Computed values

Calculations on a (010) slab of PtGeO₃ (No. 9) (5.9 Å film) with r2SCAN yield an ionization potential (IP) of 6.15 eV. Calculations on a (10-10) film of ZnS (about 10 Å thick, with Te for the outermost S) with PBEsol yield an ionization potential (IP) of 4.36 eV. With LDA, we obtain for a (11-20) slab of indium gallium aluminum arsenide InGaAl₃As₅ (No. 160) (8.2 Å film) an ionization potential (IP) of 5.39 eV. Calculations on a (010) slab of ordered Hf₀.₅Zr₀.₅O₂ (No. 59) (3.6 Å film) with PBE0@PBE yield an ionization potential (IP) of 7.64 eV. Calculations on a (11-20) slab of AgBiS₂ (silver bismuth sulfide) (No. 166) (8.1 Å film) with PBE yield an ionization potential (IP) of 4.78 eV. Calculations on a (100)-oriented slab of indium aluminum nitride In₂AlN₃ (about 10 Å thick (on the ordered crystal's own axes), with Ga for the outermost In) with PBE yield an ionization potential (IP) of 5.53 eV. With revPBE, we obtain for a (010) slab of m-hafnium oxide (5.2 Å film) an ionization potential (IP) of 3.56 eV. With PBEsol, we obtain for an isolated sheet of InSbSe₃ (remark: doubtful) an ionization potential (IP) of 5.79 eV.